Computed values

We ran DFT-LDA on the NiCo2Ru3(11-20) surface (P3m1) (5.3-Å-thick slab) (remark: doubtful: it includes the strain energy of another functional's geometry) and found that its surface energy γ is 3.61 J/m^2.
When the Al3RhNb2(10-10) surface (P6_3/mmc) (4.5-Å-thick slab) is calculated with HSE12 (remark: doubtful: it includes the strain energy of another functional's geometry), the surface energy γ is 2.16 J/m^2.
When the (11-20) surface of SrMg2As2 (P-3m1) (17.6 Å film) is calculated with vdW-DF-cx (remark: doubtful: it includes the strain energy of another functional's geometry), the surface energy γ is 1.01 J/m^2.
When the face-centered cubic Pt(311) surface (9.5-Å-thick slab) is calculated with hybrid DFT (HSE06) (remark: doubtful: it includes the strain energy of another functional's geometry), the surface energy γ is 1.91 J/m^2. In experiments on Pt (Fm-3m), the mean surface energy is 2.28 J/m² (solid at melting point).
We ran HISS on the PtFe3(100) surface (I4/mmm) (9.1-Å-thick slab) (remark: doubtful: it includes the strain energy of another functional's geometry) and found that its surface energy γ is 1.53 J/m^2.
We ran HSEsol+SOC on the Rh2TaMg(110) surface (P4/mmm) (8.6-Å-thick slab) (remark: doubtful: it includes the strain energy of another functional's geometry) and found that its surface energy γ is 2.08 J/m^2.
We ran hybrid DFT (HSE06) on the (010) surface of HfNbNiSi2 (C2/m) (5.7 Å film) (remark: doubtful: it includes the strain energy of another functional's geometry) and found that its surface energy γ is 2.63 J/m^2.
When the BiZnTi(100) surface (I4/mmm) (12.5-Å-thick slab) is calculated with r²SCAN+SOC (remark: doubtful: it includes the strain energy of another functional's geometry), the surface energy γ is 1.07 J/m^2.
We ran DFT (PBEsol) on the Sc5YP6(010) surface (C2/m) (5.6-Å-thick slab) and found that its surface energy γ is 1.80 J/m^2.
We ran hybrid DFT (HSE06) on the Al2Ga3InAs6(100) surface (C2) (6.1-Å-thick slab) and found that its surface energy γ is 0.76 J/m^2.
We ran PET-OMat-S (machine-learned potential) on the AlCr(101) surface (P4/nmm) (10.6-Å-thick slab) and found that its surface energy γ is 2.30 J/m^2.
We ran HSE12s on the HCdOF(010) surface (Pmn2_1) (11.0-Å-thick slab) (remark: doubtful: it includes the strain energy of another functional's geometry) and found that its surface energy γ is 0.35 J/m^2.